Calculated properties

According to HSE06 on r2SCAN+rVV10 geometries, monoclinic (P21/c) ZrO2 with Al on 6.25% of the cation sites and compensating vacancies on 1.56% of the O sites, with the dopants filling adjacent cation planes in turn, normal to the polar phase's b axis (stress-free, Zr30Al2O63 cell) (remark: not checked against measurements) has an offset of the highest occupied level from that of the polar Pca2_1 phase, aligned at the anions of 0.04 eV and a ΔE_CBM vs polar Pca21 phase (anion alignment) of -0.03 eV.

At the DD-r2SCAN level, a Zr interstitial in monoclinic ZrO₂ (#14) (spin state with total moment 0 μB for defect charge +2 and 1 μB for defect charge +1) (remark: a lower electronic state was found; the host also self-traps holes; such values missed their lab check) shows a photoluminescence linewidth at 0 K for recombination of a valence-band hole with the defect in charge state +1 of 0.47 eV.